monoclinic NpRb2O2Br4 (space group C2/m) by r2SCAN+rVV10 -> Np–O nearest-neighbor distance 1.76 Å, Np–Br nearest-neighbor distance 2.81 Å, Rb–O nearest-neighbor distance 3.21 Å
Sr2ZnGe2O7 (space group P-421m) by r²SCAN -> Ge–O nearest-neighbor distance 1.72 Å, Zn–O nearest-neighbor distance 1.95 Å, Sr–O nearest-neighbor distance 2.57 Å
tetragonal AlMoO9P2 (space group P4/ncc) by r2SCAN+U -> P–O nearest-neighbor distance 1.52 Å, Mo–O nearest-neighbor distance 1.67 Å, Al–O nearest-neighbor distance 1.73 Å
RbCr(SO4)2 (space group P-3) by r2SCAN+U -> S–O nearest-neighbor distance 1.45 Å, Cr–O nearest-neighbor distance 1.98 Å, Rb–O nearest-neighbor distance 2.97 Å
zircon-type VPrO4 by r²SCAN -> V–O nearest-neighbor distance 1.71 Å, Pr–O nearest-neighbor distance 2.44 Å
CuInTeS (space group I212121) by r2SCAN+rVV10 -> Cu–S nearest-neighbor distance 2.30 Å, In–S nearest-neighbor distance 2.55 Å, Cu–Te nearest-neighbor distance 2.59 Å
rokühnite (FeCl2·2H2O) by r2SCAN+U+rVV10 -> O–H nearest-neighbor distance 0.98 Å, Fe–O nearest-neighbor distance 2.05 Å, H–Cl nearest-neighbor distance 2.18 Å
monoclinic NbTiCa2O6 (space group P21/m) by r2SCAN+U -> Nb–O nearest-neighbor distance 1.98 Å, Ti–O nearest-neighbor distance 2.00 Å, Ca–O nearest-neighbor distance 2.34 Å
tetragonal Bi2GdO4I (space group P4/mmm) by r²SCAN -> Bi–O nearest-neighbor distance 2.24 Å, Gd–O nearest-neighbor distance 2.42 Å, Bi–I nearest-neighbor distance 3.65 Å
trigonal FeBaTeO6 (space group P312) by r2SCAN+U -> Te–O nearest-neighbor distance 1.93 Å, Fe–O nearest-neighbor distance 1.96 Å, Ba–O nearest-neighbor distance 2.70 Å
tetragonal Zn2GeSe4 (space group I-42m) by r²SCAN -> Ge–Se nearest-neighbor distance 2.37 Å, Zn–Se nearest-neighbor distance 2.46 Å
triclinic Hf3Sc4O12 (space group P-1) by r²SCAN -> Hf–O nearest-neighbor distance 2.04 Å, Sc–O nearest-neighbor distance 2.05 Å